First-principles data

orthorhombic MgNi2H3 (Cmce) was studied in r2SCAN + spin-orbit coupling (remark: The undoped crystal's own electrons and holes change the coefficient by 10 μV/K or more up to 10²⁰ per cm³ at 300 K, up to 10²¹ at 600 K and up to 10²¹ at 900 K, and the second set's often at heavier doping and lower temperature too. Those values hang on the overlap, and on giving electrons and holes the same relaxation time. r2SCAN can close a real gap), where its intrinsic electrical conductivity in the a direction divided by the relaxation time at room temperature equals 410 ×10¹⁸ per Ω m s, its intrinsic electrical conductivity in the a direction divided by the relaxation time at 600 K equals 410 ×10¹⁸ per Ω m s, its intrinsic electrical conductivity in the a direction divided by the relaxation time at 900 K equals 410 ×10¹⁸ per Ω m s, its σ_bb/τ at zero doping and T = 300 K equals 230 ×10¹⁸ per Ω m s, its σ_bb/τ at zero doping and T = 600 K equals 220 ×10¹⁸ per Ω m s and its σ_bb/τ at zero doping and T = 900 K equals 200 ×10¹⁸ per Ω m s.